Simulation summary

Formula; Theory; Remark; Result
Fm-3m Xe(111) deposited on C2221 Y3TaO7(110); r2SCAN+rVV10; -; "work of separation 0.232 J/m²; shortest distance across 3.39 Å; interface dipole -0.417 eV"
Pm-3m LaMg(100) deposited on P63/mmc Ti2AlN(0001); r2SCAN+rVV10; -; "work of separation 2.56 J/m²; shortest distance across 2.85 Å; contact potential -2.32 eV"
I-42d CdSnP2(110) deposited on F-43m InP(110); r2SCAN+rVV10; -; "work of separation 1.63 J/m²; shortest distance across 2.52 Å; interface dipole 0.0419 eV"
P-6m2 MoC(11-20) deposited on I-42m Zr3GeO8(101); r2SCAN+rVV10; this method failed a lab check: work of separation; work of separation 2.13 J/m²